1. barium iridium oxide (Ba$_{2}$IrO$_{4}$) (#139), (110)-plane biaxial strain: -1%: PBEsol density of states within about 0.2 eV of the Fermi level 0.506 states/eV per atom, energy relative to the unstrained cell 2.081 meV/atom, mean in-plane stress, positive in tension -2.310 GPa